Computed values

With harmonic transition-state theory on optB88-vdW//rev-vdW-DF2, we obtain for the reaction Al(EtCp)Cl2* → Al(EtCp)Cl* + Cl* on Al-terminated RuAl(100) (remark: the same calculation in rev-vdW-DF2 missed its lab check on barriers; the saddle has no imaginary mode on a rigid slab) a log₁₀ of the forward rate constant k_f (s⁻¹) at 200 °C of 9.1, a log₁₀ of the forward rate constant k_f (s⁻¹) at 300 °C of 9.9, a log₁₀ of the forward rate constant k_f (s⁻¹) at 400 °C of 10.5, a log10(k_rev/s⁻¹) at 300 °C, per site at unit coverages of 11.9 and a common logarithm of the reaction probability per molecule striking the surface from the gas at 300 °C of 0.0.
With harmonic transition-state theory on rev-vdW-DF2, we obtain for ring opening of adsorbed cyclo[CCCHCHCH] to CCHCHCHC* on Mo(110) (remark: this method missed its lab check on barriers) a log₁₀ of the forward rate constant k_f (s⁻¹) at 200 °C of 5.1, a log₁₀ of the forward rate constant k_f (s⁻¹) at 300 °C of 6.5, a log₁₀ of the forward rate constant k_f (s⁻¹) at 400 °C of 7.5 and a base-10 logarithm of the reverse reaction rate constant in s⁻¹ at 300 °C of 2.2.
With harmonic transition-state theory on rev-vdW-DF2, we obtain for the reaction Al(Me-amd)I* → AlI* + Me-amd* on Al/Co-terminated CoAl(110) (Me-amd: N,N'-dimethylacetamidinate) (remark: this method missed its lab check on barriers; a bond is so stretched that an adsorbate may be little more than its pieces; the barrier may be far too high, as the path may not begin at the reactant's lowest pose) a log₁₀ of the forward rate constant k_f (s⁻¹) at 200 °C of 0.0, a log₁₀ of the forward rate constant k_f (s⁻¹) at 300 °C of 1.7 and a log₁₀ of the forward rate constant k_f (s⁻¹) at 400 °C of 2.9.
Calculations on the reaction SiH2F* → SiHF* + H* on Si-terminated IrSi(011) (axes b < a < c) with harmonic transition-state theory on optB88-vdW//rev-vdW-DF2 (remark: the same calculation in rev-vdW-DF2 missed its lab check on barriers; no saddle, as the path falls straight to the products) yield a log₁₀ of the forward rate constant k_f (s⁻¹) at 200 °C of 8.9, a log₁₀ of the forward rate constant k_f (s⁻¹) at 300 °C of 9.4, a log₁₀ of the forward rate constant k_f (s⁻¹) at 400 °C of 9.8 and a log10(k_rev/s⁻¹) at 300 °C, per site at unit coverages of 7.1.
Calculations on the surface step Al(Me-amd)(CH3)2(ads) → Al(Me-amd)(CH3)(ads) + CH3(ads) on the Al/Ni termination of NiAl(110) (Me-amd: N,N'-dimethylacetamidinate) with harmonic transition-state theory on RPBE//rev-vdW-DF2 (remark: the reactant is unbound in this method, so this means little) yield a log₁₀ of the forward rate constant k_f (s⁻¹) at 200 °C of 11.3, a log₁₀ of the forward rate constant k_f (s⁻¹) at 300 °C of 11.6 and a log₁₀ of the forward rate constant k_f (s⁻¹) at 400 °C of 11.9.
Calculations on SiBr2(ads) → SiBr(ads) + Br(ads) on Si-terminated C54-phase TiSi2(111) with harmonic transition-state theory on RPBE//rev-vdW-DF2 yield a log₁₀ of the forward rate constant k_f (s⁻¹) at 200 °C of 8.3, a log₁₀ of the forward rate constant k_f (s⁻¹) at 300 °C of 9.1, a log₁₀ of the forward rate constant k_f (s⁻¹) at 400 °C of 9.6, a log10(k_rev/s⁻¹) at 300 °C, per site at unit coverages of 9.6 and a common logarithm of the reaction probability per molecule striking the surface from the gas at 300 °C of 0.0.
Calculations on the step from cyclo[CH(O)CHCHCHCH]* and O* (initial state) to cyclo[CCHCH(O)CHCH]* and OH* (final state) on the Ru(10-11) facet with harmonic transition-state theory on RPBE//rev-vdW-DF2 yield a log10 of the site-normalized forward rate constant in s⁻¹ at unit coverages, 200 °C of -3.1, a log10 of the site-normalized forward rate constant in s⁻¹ at unit coverages, 300 °C of -0.2, a log10 of the site-normalized forward rate constant in s⁻¹ at unit coverages, 400 °C of 1.8 and a log10(k_rev/s⁻¹) at 300 °C, per site at unit coverages of 3.9.
With harmonic transition-state theory on optB88-vdW//rev-vdW-DF2, we obtain for the reaction Ir(cod)(Cp)* → Ir(cyclo[CCH2CH2CHCHCH2CH2CH])(Cp)* + H* on Ir(211) (cod: 1,5-cyclooctadiene) (remark: the same calculation in rev-vdW-DF2 missed its lab check on barriers) a log₁₀ of the forward rate constant k_f (s⁻¹) at 200 °C of 9.2, a log₁₀ of the forward rate constant k_f (s⁻¹) at 300 °C of 9.8, a log₁₀ of the forward rate constant k_f (s⁻¹) at 400 °C of 10.2, a log10(k_rev/s⁻¹) at 300 °C, per site at unit coverages of -16.4 and a common logarithm of the reaction probability per molecule striking the surface from the gas at 300 °C of 0.0.
With harmonic transition-state theory on optB88-vdW//rev-vdW-DF2, we obtain for Al(CH3)BrCl* → Al(CH3)Cl* + Br* on the Al-terminated Al3Ti(110) surface (remark: the same calculation in rev-vdW-DF2 missed its lab check on barriers) a log₁₀ of the forward rate constant k_f (s⁻¹) at 200 °C of 11.1, a log₁₀ of the forward rate constant k_f (s⁻¹) at 300 °C of 11.4, a log₁₀ of the forward rate constant k_f (s⁻¹) at 400 °C of 11.6, a log10(k_rev/s⁻¹) at 300 °C, per site at unit coverages of 12.4 and a common logarithm of the reaction probability per molecule striking the surface from the gas at 300 °C of 0.0.
With harmonic transition-state theory on rev-vdW-DF2, we obtain for BOC(CH3)(CHC(CH3)(O))* → acac* + B* on the Rh(111) surface (acac: acetylacetonate) (remark: this method missed its lab check on barriers; a much lower path may exist) a log₁₀ of the forward rate constant k_f (s⁻¹) at 200 °C of -3.5, a log₁₀ of the forward rate constant k_f (s⁻¹) at 300 °C of -0.6, a log₁₀ of the forward rate constant k_f (s⁻¹) at 400 °C of 1.4 and a log10(k_rev/s⁻¹) at 300 °C, per site at unit coverages of 8.1.
Calculations on SiFI3* → SiI3* + F* on the Si-terminated CoSi2(111) surface with harmonic transition-state theory on RPBE//rev-vdW-DF2 (remark: a lower path, on which other bonds change too, may exist; only an estimate, as no saddle converged; further bonds break past the saddle; the reactant is unbound in this method, so this means little) yield a log₁₀ of the forward rate constant k_f (s⁻¹) at 200 °C of -1.6, a log₁₀ of the forward rate constant k_f (s⁻¹) at 300 °C of 0.9 and a log₁₀ of the forward rate constant k_f (s⁻¹) at 400 °C of 2.7.
Calculations on SiClF2* dissociation to SiF2* + Cl* on Si-terminated RhSi(011), a MnP-type structure indexed with b < a < c with harmonic transition-state theory on r²SCAN+rVV10//rev-vdW-DF2 (remark: the same calculation in rev-vdW-DF2 missed its lab check on barriers; no saddle was found on the path) yield a log₁₀ of the forward rate constant k_f (s⁻¹) at 200 °C of 12.9, a log₁₀ of the forward rate constant k_f (s⁻¹) at 300 °C of 13.0, a log₁₀ of the forward rate constant k_f (s⁻¹) at 400 °C of 13.1 and a log10(k_rev/s⁻¹) at 300 °C, per site at unit coverages of 8.9.
Calculations on splitting of CH2CH* into CH2* + CH* on the mixed aluminum/scandium-terminated Al3Sc(111) surface with harmonic transition-state theory on rev-vdW-DF2 (remark: this method missed its lab check on barriers) yield a log₁₀ of the forward rate constant k_f (s⁻¹) at 200 °C of 3.4, a log₁₀ of the forward rate constant k_f (s⁻¹) at 300 °C of 5.1, a log₁₀ of the forward rate constant k_f (s⁻¹) at 400 °C of 6.3 and a log10(k_rev/s⁻¹) at 300 °C, per site at unit coverages of 1.9.
With harmonic transition-state theory on optB88-vdW//rev-vdW-DF2, we obtain for the dissociation of SiH2OCH(CH2N(CH3)2)(CH3)* into SiHOCH(CH2N(CH3)2)(CH3)* and H* on Cu(111) (remark: the same calculation in rev-vdW-DF2 missed its lab check on barriers) a log₁₀ of the forward rate constant k_f (s⁻¹) at 200 °C of 11.3, a log₁₀ of the forward rate constant k_f (s⁻¹) at 300 °C of 11.6, a log₁₀ of the forward rate constant k_f (s⁻¹) at 400 °C of 11.9 and a log10(k_rev/s⁻¹) at 300 °C, per site at unit coverages of 11.3.
Calculations on the reaction Al(CH3)3Cl* + Rh(CO)2* → Al(CH3)2Cl* + Rh(CH3)(CO)2* on the Al/Rh-terminated RhAl(110) surface with harmonic transition-state theory on r²SCAN+rVV10//rev-vdW-DF2 (remark: the same calculation in rev-vdW-DF2 missed its lab check on barriers; a pose with a barely broken bond is lower) yield a log10 of the site-normalized forward rate constant in s⁻¹ at unit coverages, 200 °C of 4.1, a log10 of the site-normalized forward rate constant in s⁻¹ at unit coverages, 300 °C of 5.8 and a log10 of the site-normalized forward rate constant in s⁻¹ at unit coverages, 400 °C of 7.0.
With harmonic transition-state theory on optB88-vdW//rev-vdW-DF2, we obtain for the splitting of adsorbed MoCl2 into adsorbed MoCl and one chlorine adatom on the silicon-terminated (10-11) plane of hexagonal MoSi2 (remark: the same calculation in rev-vdW-DF2 missed its lab check on barriers; a bond is so stretched that an adsorbate may be little more than its pieces; the barrier may be too low, as DFT didn't follow the whole path; the barrier may be far too high, as the path may not begin at the reactant's lowest pose; the path may not begin at the reactant's pose) a log₁₀ of the forward rate constant k_f (s⁻¹) at 200 °C of 8.0, a log₁₀ of the forward rate constant k_f (s⁻¹) at 300 °C of 8.8 and a log₁₀ of the forward rate constant k_f (s⁻¹) at 400 °C of 9.3.
With harmonic transition-state theory on RPBE//rev-vdW-DF2, we obtain for the reaction CH3CH(CH3)NCH(O)CHNCH(CH3)CH3* → iPr-dad* + O* on Ni(111) (iPr-dad: 1,4-diisopropyl-1,4-diazabutadiene) a log₁₀ of the forward rate constant k_f (s⁻¹) at 200 °C of 6.7, a log₁₀ of the forward rate constant k_f (s⁻¹) at 300 °C of 7.8, a log₁₀ of the forward rate constant k_f (s⁻¹) at 400 °C of 8.6 and a log10(k_rev/s⁻¹) at 300 °C, per site at unit coverages of -0.9.
Calculations on the surface reaction H2* + Cl* → HCl* + H* on the Si-terminated NiSi2(111) surface with harmonic transition-state theory on optB88-vdW//rev-vdW-DF2 (remark: the same calculation in rev-vdW-DF2 missed its lab check on barriers) yield a log10 of the site-normalized forward rate constant in s⁻¹ at unit coverages, 200 °C of -3.6, a log10 of the site-normalized forward rate constant in s⁻¹ at unit coverages, 300 °C of -1.4, a log10 of the site-normalized forward rate constant in s⁻¹ at unit coverages, 400 °C of 0.1 and a log10(k_rev/s⁻¹) at 300 °C, per site at unit coverages of 8.7.
With harmonic transition-state theory on r²SCAN+rVV10//rev-vdW-DF2, we obtain for dissociation of adsorbed SiH3OC(CH3)(CHC(CH3)(O)) into adsorbed SiH2OC(CH3)(CHC(CH3)(O)) and an adsorbed H atom on the (111) surface of Pt (remark: the same calculation in rev-vdW-DF2 missed its lab check on barriers; a lower, chelated state may have been missed; it probably has a faster way to split; the saddle is mainly another motion than the bond's breaking) a log₁₀ of the forward rate constant k_f (s⁻¹) at 200 °C of 12.6, a log₁₀ of the forward rate constant k_f (s⁻¹) at 300 °C of 12.5 and a log₁₀ of the forward rate constant k_f (s⁻¹) at 400 °C of 12.5.
With harmonic transition-state theory on rev-vdW-DF2, we obtain for the surface reaction TiBr4* + AlCl3* → AlBrCl3* + TiBr3* on the Al-terminated γ-TiAl(110) surface (remark: this method missed its lab check on barriers; close to its periodic image, so may depend on the cell's size; further bonds break past the saddle) a log10 of the site-normalized forward rate constant in s⁻¹ at unit coverages, 200 °C of 3.1, a log10 of the site-normalized forward rate constant in s⁻¹ at unit coverages, 300 °C of 4.7, a log10 of the site-normalized forward rate constant in s⁻¹ at unit coverages, 400 °C of 5.8 and a log10(k_rev/s⁻¹) at 300 °C, per site at unit coverages of 9.5.
Calculations on the surface reaction Ta(N(CH3)2)3(ads) → Ta(N(CH3)2)2(ads) + N(CH3)2(ads) on Al3Ta(110) with Al termination with harmonic transition-state theory on rev-vdW-DF2 (remark: this method missed its lab check on barriers) yield a log₁₀ of the forward rate constant k_f (s⁻¹) at 200 °C of 2.8, a log₁₀ of the forward rate constant k_f (s⁻¹) at 300 °C of 4.6, a log₁₀ of the forward rate constant k_f (s⁻¹) at 400 °C of 5.9 and a log10(k_rev/s⁻¹) at 300 °C, per site at unit coverages of 2.3.
Calculations on the surface reaction N(CH3)2(a) → CH3NCH2(a) + H(a) on the N termination of ε-TaN(10-11) with harmonic transition-state theory on r²SCAN+rVV10//rev-vdW-DF2 (remark: the same calculation in rev-vdW-DF2 missed its lab check on barriers) yield a log₁₀ of the forward rate constant k_f (s⁻¹) at 200 °C of 3.2, a log₁₀ of the forward rate constant k_f (s⁻¹) at 300 °C of 4.8, a log₁₀ of the forward rate constant k_f (s⁻¹) at 400 °C of 6.0 and a log10(k_rev/s⁻¹) at 300 °C, per site at unit coverages of -6.4.
Calculations on Mo(NH)Cl2* → Mo(HCl)NCl* on the Mo/N-terminated β-Mo2N(001) surface with harmonic transition-state theory on RPBE//rev-vdW-DF2 (remark: only an estimate, as no saddle converged) yield a log₁₀ of the forward rate constant k_f (s⁻¹) at 200 °C of -6.0, a log₁₀ of the forward rate constant k_f (s⁻¹) at 300 °C of -2.6, a log₁₀ of the forward rate constant k_f (s⁻¹) at 400 °C of -0.2 and a base-10 logarithm of the reverse reaction rate constant in s⁻¹ at 300 °C of 8.7.
With harmonic transition-state theory on optB88-vdW//rev-vdW-DF2, we obtain for Al(C2H5)2F* dissociation to Al(C2H5)2* + F* on the IrAl(110) surface exposing both Al and Ir (remark: the same calculation in rev-vdW-DF2 missed its lab check on barriers) a log₁₀ of the forward rate constant k_f (s⁻¹) at 200 °C of 4.0, a log₁₀ of the forward rate constant k_f (s⁻¹) at 300 °C of 5.8, a log₁₀ of the forward rate constant k_f (s⁻¹) at 400 °C of 7.1, a log10(k_rev/s⁻¹) at 300 °C, per site at unit coverages of 13.1 and a common logarithm of the reaction probability per molecule striking the surface from the gas at 300 °C of 0.0.
With harmonic transition-state theory on r²SCAN+rVV10//rev-vdW-DF2, we obtain for CH3N(CH2)CH2CH(CH3)O_ad → CH3CH(O)CH2N(CH2)CH2_ad + H_ad on δ-Ni2Si (100) (Ni-terminated, axes b < a < c) (remark: the same calculation in rev-vdW-DF2 missed its lab check on barriers) a log₁₀ of the forward rate constant k_f (s⁻¹) at 200 °C of 6.9, a log₁₀ of the forward rate constant k_f (s⁻¹) at 300 °C of 8.0, a log₁₀ of the forward rate constant k_f (s⁻¹) at 400 °C of 8.8 and a log10(k_rev/s⁻¹) at 300 °C, per site at unit coverages of 8.3.
With harmonic transition-state theory on RPBE//rev-vdW-DF2, we obtain for splitting of Hf(HBr)(NH)Br2* into Hf(NH)Br2* + HBr* on the mixed hafnium/nitrogen-terminated HfN(100) surface (remark: freeing the products takes more than this barrier; a reactant or product has no intact minimum; further bonds break past the saddle) a log₁₀ of the forward rate constant k_f (s⁻¹) at 200 °C of 12.1, a log₁₀ of the forward rate constant k_f (s⁻¹) at 300 °C of 12.2 and a log₁₀ of the forward rate constant k_f (s⁻¹) at 400 °C of 12.3.
With harmonic transition-state theory on rev-vdW-DF2, we obtain for WBr5(ads) → WBr4(ads) + Br(ads) on Si-terminated tetragonal WSi2(112) (remark: this method missed its lab check on barriers; the barrier may be too low, as DFT didn't follow the whole path) a log₁₀ of the forward rate constant k_f (s⁻¹) at 200 °C of 11.5, a log₁₀ of the forward rate constant k_f (s⁻¹) at 300 °C of 11.8, a log₁₀ of the forward rate constant k_f (s⁻¹) at 400 °C of 11.9 and a common logarithm of the reaction probability per molecule striking the surface from the gas at 300 °C of 0.0.
Calculations on the reaction cyclo[CH2CH2CH2CHCHCH]* → chd* + H* on N/Ti-terminated TiN(100) (chd: 1,3-cyclohexadiene) with harmonic transition-state theory on optB88-vdW//rev-vdW-DF2 (remark: the same calculation in rev-vdW-DF2 missed its lab check on barriers) yield a log₁₀ of the forward rate constant k_f (s⁻¹) at 200 °C of 1.6, a log₁₀ of the forward rate constant k_f (s⁻¹) at 300 °C of 3.7, a log₁₀ of the forward rate constant k_f (s⁻¹) at 400 °C of 5.2 and a log10(k_rev/s⁻¹) at 300 °C, per site at unit coverages of 10.8.